Al₂Rh₂FeMnTi₂ (space group P4̄m2, #115), neutral antisite Mn on the Ti sublattice, 32-atom cell
functional: DFT (PBEsol)
remark: doubtful: the run may have ended in a false, metastable or unconverged electronic or spin state
density of states within about 0.4 eV of the Fermi level: 0.747 states/eV per atom
spin polarisation near the Fermi level: -22.86 %
net spin moment of the cell: 4.338 μB
largest spin moment on one atom: 2.480 μB